{"formula": "TiSnSSe3", "sg": "P3m1", "case": "neutral Se_S (next to 3 Ti), 36-atom cell, chemical potentials of the pure elements", "xc": "r²SCAN+rVV10", "remark": "doubtful: it includes the strain energy of another functional's geometry", "formation energy [eV]": 0.3}
{"formula": "Pt8In", "sg": "I4/mmm", "case": "(100) surface, 12.6 Å film", "xc": "MACE-MPA-0 (machine-learned potential)", "surface energy [J m⁻²]": 1.9}
{"formula": "ScInMn2O6", "sg": "R3", "case": "Ge_In, 1/4 substitution", "xc": "r²SCAN+rVV10", "ΔE_sub [eV]": 0.8}
{"formula": "BaPdAgZn", "sg": "R3m", "case": "(11-20) facet, film thickness 11.2 Å", "xc": "DFT (r2SCAN)", "density of states within about 0.2 eV of the Fermi energy [states/eV per atom]": 0.432}
{"formula": "KCaAs", "sg": "P4/nmm", "case": "(1 0 0) facet, film thickness 5.1 Å", "xc": "DFT (LDA)", "theoretical Eg^dir [eV]": 0.833}
{"formula": "Ir4Zn5", "sg": "I4/mmm", "case": "(110) surface, 16.9 Å film", "xc": "hybrid DFT (HSE06)", "theoretical band gap Eg [eV]": 0.0}
{"formula": "BaPdO3", "sg": "P6_3mc", "xc": "hybrid DFT (HSE06)", "heat of formation [eV per atom]": -1.5}
{"formula": "La2W2O9", "sg": "P-1", "case": "Ag substituting for W (5-fold site), 1 in 4", "xc": "vdW-DF2", "total magnetization of the cell [μ_B]": 1, "maximum atom-resolved spin moment [μ_B]": 0.663}
{"formula": "ordered Ge0.4Si0.6C", "sg": "Imm2", "case": "ultrathin sheet, 2 monolayers", "xc": "DFT-PBEsol", "theoretical band gap Eg [eV]": 0.0}
{"formula": "PdSeO3", "case": "neutral V_Pd in a sheet, periodic cell with 40 atoms", "xc": "DFT (r2SCAN)", "total magnetization of the cell [μ_B]": 2, "maximum atom-resolved spin moment [μ_B]": 0.301}
{"formula": "CsNaZnS2", "sg": "C2/c", "xc": "DFT (r2SCAN)", "hole effective mass mh* harmonically averaged over directions [m0]": 0.909}
{"formula": "Cd4HgS3Te2", "sg": "Cm", "xc": "hybrid DFT (HSE06)", "min. internuclear distance [Å]": 2.557}
{"formula": "NbV3O10", "sg": "P1", "xc": "AM05", "remark": "doubtful: it includes the strain energy of another functional's geometry", "mixing enthalpy with respect to C2/c Nb2O5 and C2/c V2O5 [meV/atom]": 4.501}
{"formula": "HfZr2TiN4", "sg": "P3m1", "case": "Sc substituting for Zr (site 2 of 2), 1 in 8", "xc": "DFT (r2SCAN)", "cell length a [Å]": 3.113, "lattice constant c [Å]": 10.76, "average of the 6 shortest interatomic distances from the doping site [Å]": 2.263, "ΔV/V (per-atom volumes) [%]": -0.406}
{"formula": "Ge4N4SO", "sg": "Cm", "xc": "SevenNet-0 (machine-learned potential)", "heat of formation [eV per atom]": -0.4}
{"formula": "Y2CoMnO6", "sg": "P2_1/c", "case": "(0 1 0) facet, film thickness 8.3 Å", "xc": "hybrid DFT (HSE06)", "remark": "doubtful: it includes the strain energy of another functional's geometry", "surface energy [J m⁻²]": 1.5}